Calculated properties

α-cristobalite SiO2(101) surface with 4.9 single silanol groups per nm², band of the antisymmetric C-H stretch of CH3 bonded to C (the higher in wavenumber of 2 such; one mode per cell) at the reacting site after the step O-MoCl4* + BEt3 → O-MoEtCl3* + BEt2Cl (earlier: MoCl5 binds at O-H and loses Cl as HCl), slab model with a cell area of 1.6 nm²; r²SCAN+rVV10 (remark: such values missed their lab check in r2SCAN+rVV10; the product may have lower forms); harm. freq. 3090 1/cm; Morse-corrected vibrational frequency 2964 1/cm; harmonic wavenumber with deuterium substituted for hydrogen 2290 1/cm
(-111) facet of monoclinic HfO2 hydroxylated to 2.3 terminal and 2.3 bridging OH sites per nm², band of the symmetric C-H stretch of CH3 bonded to C (2 modes per cell) at the reacting site after the step O-H* + GaEt3 → O-GaEt2* + C2H6, slab model with a cell area of 1.3 nm²; r²SCAN+rVV10 (remark: such values missed their lab check in r2SCAN+rVV10; the product may have lower forms); intensity-weighted harmonic frequency ΣI_iω_i/ΣI_i 2972 1/cm; Morse-corrected vibrational frequency 2840 1/cm; harmonic wavenumber with deuterium substituted for hydrogen 2140 1/cm